Calculated properties

compound; case; functional; mean d_N-Mo at the adsorbate-surface interface [Å]; mean d_C-Mo at the adsorbate-surface interface [Å]; average Bader partial charge of the largest surface-bound fragment of a molecule [e]; supercell dipole moment change from the uninhibited surface, positive when the positive end points to the vacuum [e Å]
clean (110) facet of Mo; inhibitor layer of aniline (bound by aniline → C6H6N* + ½ H2), 1.54 nm² surface unit cell, packing density 0.7 molecules/nm²; r²SCAN+rVV10; 2.23; 2.41; -1.42; 0.50